Calculated properties

Q: What does r2SCAN+D3(BJ) give for CaS2C2O6F6 (space group R-3)?
A: The ΔH<sub>f</sub> is -1.9 eV/atom.

Task: estimate the GGA-PBEsol result for the neutral point defect V<sub>Sb</sub> (site 1 of 3) in Al<sub>4</sub>PSb<sub>3</sub> (space group R3m) (32-atom simulation cell).
Answer: calculated occupied-unoccupied gap 0.000 eV

Q: What does HSE give for the (10-10) surface of Sc4AgIn2Ga (space group R-3m) (5.6 Å film) (remark: doubtful: it includes the strain energy of another functional's geometry)?
A: The surface energy is 1.3 J m⁻².

Task: estimate the LDA result for β1-AlCu<sub>3</sub> (space group Fm-3m).
Answer: near-Fermi-level density of states (DOS, window half-width ≈ 0.4 eV) 0.268 states/eV per atom